Simulation summary

Task: estimate the binary-encounter-Bethe (BEB) theory on G0W0 levels//ωB97X-D3(BJ) result for gaseous XeF2 (name: xenon difluoride) (remark: not checked against measurements).
Answer: total electron impact ionisation cross-section at 15 eV 0.301 Å², total electron impact ionisation cross-section at 20 eV 1.59 Å², total electron impact ionisation cross-section at 30 eV 3.73 Å², total electron impact ionisation cross-section at 50 eV 5.86 Å², total electron impact ionisation cross-section at 70 eV 6.61 Å² and total electron impact ionisation cross-section at 100 eV 6.80 Å²

Task: estimate the rev-vdW-DF2 result for SiH3SiHSiH3 adsorbed on Si-terminated CoSi2(111) precovered with 3.4 (EtCp) per nm² (1.49 nm² cell) (remark: this method missed its lab check on clean surfaces; an adsorbate has partly split; the layer has a lower arrangement that the search missed).
Answer: ΔE<sub>form</sub> (ref. SiH<sub>4</sub>(g) and H<sub>2</sub>(g)) 0.58 eV

Task: estimate the finite-field PBEsol result for those unreacted O-H bonds that were held in place (13 per cell) around the step O-H* + (O)2HfCl2* → (O)3HfCl* + HCl (earlier: HfCl4 binds at O-H and loses Cl as HCl, then the grafted group loses Cl as HCl to another O-H) on hydroxylated α-Al<sub>2</sub>O<sub>3</sub>(0001) slab bearing 15.3 bridging OH per square nanometer of surface (supercell cross-section 1.4 nm²) (remark: not checked against measurements; each bond is taken as a local mode).
Answer: summed IR stretch intensity (before the step, E ⊥ surface) 84 km/mol

Q: What does RPBE give for diffusion of the pair of substitutional B and a vacancy on Si sites in bulk MnP-type NiSi (remark: not checked against measurements)?
A: The activation barrier for migration is 0.78 eV.

Task: estimate the r2SCAN + transition-state theory with a kT/h prefactor result for a Si dangling bond (backed by two Si and one Ge) near the interface of SiO2 on Si0.5Ge0.5(001) strained to Si (0.8 Å into the Si0.5Ge0.5 from interface 2, total charge +1, reaction: Si-H + H in a bond of the channel → bare Si + H2) (remark: one path at one site in one model; the same calculation in HSE06 missed its lab check).
Answer: log10 of the backward rate constant in s⁻¹, including ZPE correction, at 125 °C 8.0 and log10 of the backward rate constant in s⁻¹, including ZPE correction, at 400 °C 10.2

Q: What does r2SCAN give for missing O atom with F added, near the boundary of amorphous HfO<sub>2</sub> on amorphous SiO<sub>2</sub> (model 2) (depth in a-HfO<sub>2</sub> = 0.3 Å, relative to interface 1) (remark: one site in one model; shallow levels aren't counted)?
A: The stable charge state q for any E<sub>F</sub> in the a-HfO<sub>2</sub> gap is 1 e.

Task: estimate the optB86b-vdW on r2SCAN geometries result for manganese diffusing by the vacancy mechanism in ruthenium monosilicide [Pm-3m] (substitutional on the Si site, paired with V_Si) (remark: the same calculation in r2SCAN missed its lab check; may not be converged with the cell's size).
Answer: E<sub>a</sub> for diffusion at constant c<sub>v</sub> 3.06 eV

Q: What does B3LYP-D4/C-PCM give for the sixth transition state in the aqueous cleavage of the Si-N bond of Si(NH2)2F-N(SiH3)2 (a cluster model of silicon nitride) by H3PO4 with H3O⁺ (3 further explicit waters, etchant at 1 mol/L, its parts already together, associative path; at this point: Si-N breaks)?
A: The distance between the central Si and the leaving N is 2.771 Å and the magnitude of the imaginary vibrational frequency is 58 1/cm.

Q: What does RPBE ΔSCF on r2SCAN+rVV10 geometries give for a Ta atom (bonded to 5 Cl, and to 3 W of the surface) of intact adsorbed TaCl5 on bare W(110) (coverage 0.88 per nm²) (remark: not checked against measurements; partly dissociated, with a bond stretched by over 18%; at best metastable, as a reacted form is lower; less sure for a transition metal in a compound)?
A: The XPS chemical shift of Ta 4f7/2 vs. Ta bonded to 5 Cl in TaCl<sub>5</sub>(g) (adsorbate-free surface work function added) is -4.96 eV.

Q: What does one-shot HSE06 on r2SCAN+rVV10 orbitals and geometries give for a t-HfO<sub>2</sub> (101) slab in vacuum (P42/nmc, 5 cation layers) (reference cell for hkl: 3.6 × 3.6 × 5.2 Å, O → NH substitutions per face: 4 per 45 Å²) (remark: not checked against measurements; the bare film is only metastable; it may have no barrier to the lower form; only metastable)?
A: The formation energy per NH replacing one O of the pristine slab, using NH<sub>3</sub> and producing H<sub>2</sub>O (negative if favorable) is 1.055 eV.

Q: What does r2SCAN+rVV10 give for the etch step (*O)SiF3 + HF(g) + NH3(g) → *OH + NH3(g) + SiF4(g) (HF breaking the last Si-O back bond, with NH3 as the proton's relay; once the site has reacted with 2 HF) on amorphous SiO<sub>2</sub> surface bearing 1.4 free OH groups per square nanometer (Si site with initial Si-F bond lengths of 1.56, 1.57 and 1.58 Å and Si-O of 1.59 Å, cleavage of the 1.59 Å bond, 1.45 nm² surface cell) (remark: one patch of a glass that a learned potential made; one site of one small amorphous model; the saddle covers only a later part of the step; the surface is metastable, as it has a lower form)?
A: The zero-point correction to the activation barrier (from the start of the path) is -0.09 eV and the zero-point vibrational energy (ZPVE) contribution to the transition state energy relative to isolated reactants is 0.17 eV.

Q: What does r2SCAN give for a Zn atom (bonded to 4 O; 3.37 Å from the defect) at interstitial H (charge -1; as H on metal; nearest metals Zn at 1.6 Å, Zn at 2.4 Å, Zn at 2.4 Å, Zn at 2.7 Å and Zn at 3.2 Å) in amorphous InZnO_x (In/Zn = 1/3) (remark: such values missed their lab check; a learned potential made the glass; usually not the lowest form at this charge; includes a lasting rearrangement of the glass)?
A: The ⁶⁷Zn NMR quadrupolar coupling parameter C_Q is -12.1 MHz and the quadrupolar asymmetry is 0.50.

Task: estimate the TASK result for interstitial H close to the a-SiO<sub>2</sub>/(010)-oriented β-Ga<sub>2</sub>O<sub>3</sub> interface (2.1 Å into the β-Ga2O3 from interface 2, bonded to 1 O at charge +1, bonded to 1 O at charge -1) (remark: one site in one model; shallow levels aren't counted; the H stays a proton, with its electrons on the stack's own atoms).
Answer: lowest-formation-energy charge state, E<sub>F</sub> at VBM of β-Ga<sub>2</sub>O<sub>3</sub> 1 e and stable charge state at E<sub>F</sub> = CBM of β-Ga<sub>2</sub>O<sub>3</sub> -1 e

Q: What does rev-vdW-DF2 give for a bilayer of GaSe-type Ga2SSe (Se-Ga-Ga-S from the bottom) on HfS2 sliding from AbC AccA to AbC BaaB stacking (stacking notation starts at the bottom, capitals mark anions, common in-plane lattice imposed on the layers) (remark: not checked against measurements; sensitive to the choice of valence shells)?
A: The interlayer binding energy (in AbC AccA stacking) is 17.58 meV/Å², the sliding barrier out of AbC AccA stacking is 20.21 meV per unit cell, the area-normalised sliding barrier out of AbC AccA stacking is 1.748 meV Å⁻², the ΔE<sub>slide</sub> out of AbC BaaB stacking is 5.26 meV per unit cell and the critical interlayer shear stress to slide out of AbC AccA stacking is 349 MPa.

Q: What does harmonic transition-state theory on RPBE//rev-vdW-DF2 give for (CH3)2NNH2* dissociation into N(CH3)2* and NH2* on Rh(111) with 3.0 preadsorbed CH2CHCH2 per nm² (1.01 nm² cell) (remark: may be too fast, as any rise to the separated fragments isn't counted; the reactant is unbound in this method, so this means little)?
A: The log₁₀ of the forward rate constant k<sub>f</sub> (s⁻¹) at 200 °C is 9.3, the log₁₀ of the forward rate constant k<sub>f</sub> (s⁻¹) at 300 °C is 10.1 and the log₁₀ of the forward rate constant k<sub>f</sub> (s⁻¹) at 400 °C is 10.7.

Q: What does HISS give for a near-interface V_O for SiO<sub>2</sub> on polar 4H-SiC faces, model 3 (0.6 Å into the amorphous SiO2 from interface 2, the C face, (000-1), of 4H-SiC against SiO2, at a site bonded to 1 C + 1 Si) (remark: one site in one model; not converged with the cell's size; the same calculation in HSE06 missed its lab check)?
A: The U_eff = E(q+1) + E(q−1) − 2E(q) at q = +1 is -1.12 eV.